Cl-terminated Si(001)-(2×1), reaction SiH3(g) + Cl* → SiH3Cl(g) (abstraction by a radical) at a surface Ge atom next to Ge, 2.36 nm² cell | RPBE//r2SCAN+rVV10 (remark: r2SCAN+rVV10 missed its lab check on barriers; a barrierless path may exist) | barrier height referenced to the adsorbed state: 0.00 eV | E_TS − E(separated reactants): 0.06 eV | E_b,rev referenced to the adsorbed products: 1.20 eV | effective energy barrier including the desorption step (largest climb from any state to any later state): 0.06 eV